When a neutral O vacancy (site 1 of 3) in CrO3 (Ama2) (32-atom cell) is calculated with r²SCAN+rVV10, the net spin moment of the cell is 2 μB.
When AlBN2(010) (Pmc21) (20.1 Å film) is calculated with HSE06, the theoretical band gap is 3.13 eV.
When a Mg dopant on an Au site (next to 2 Ag, 6 Au and 4 Pd) in intermetallic PdAu2Ag (P2/m) (12.5% Mg) is calculated with PBEsol, the density of states within about 0.4 eV of the Fermi level is 0.302 states/eV per atom.
We ran HSE06@PBE on trigonal K2GeF6(10-10) (19.5 Å film) and found that its theoretical smallest direct gap is 8.364 eV.
When ordered InP0.5Sb0.5(11-20) (R3m) (6.7 Å film) is calculated with SevenNet-0 (machine-learned potential), the surface energy is 0.34 J/m².
We ran WC on a N dopant on an O site in sodium rhenium oxide NaReO4 (I41/a) (12.5% N) and found that its net spin moment of the cell is 1 μB and its largest spin moment on one atom is 0.249 μB.
We ran PBEsol on a Hf dopant on a Nb site (site 5 of 6) in ordered NbAs0.5P0.5 (Cm) (5.56% Hf) and found that its density of states within about 0.4 eV of the Fermi level is 0.304 states/eV per atom.
When a Sc dopant on a Ti site in intermetallic TiRuNiAl (P4mm) (12.5% Sc) is calculated with PBEsol, the lattice constant a is 3.043 Å, the lattice constant c is 5.717 Å, the mean distance from the doped site to its 14 nearest neighbours is 2.789 Å and the change in volume per atom is 0.854 %.
We ran PBEsol+D3 on SrHCl (P4/nmm) and found that its electron effective mass is 0.52 electron masses.
We ran PET-OMat-S (machine-learned potential) on ordered CdS0.5Se0.5 (P3m1) and found that its formation energy is -0.63 eV per atom.
When Sn substituting for In (site 1 of 2) in CdIn2Se4 (Aem2) (12.5% Sn) is calculated with PBEsol, the lattice constant a is 8.273 Å, the lattice constant b is 8.368 Å, the lattice constant c is 11.54 Å, the mean distance from the doped site to its 4 nearest neighbours is 2.696 Å and the change in volume per atom is 1.153 %.
We ran r2SCAN on HfZr3C4 (Pm-3m) and found that its bulk modulus is 235 GPa.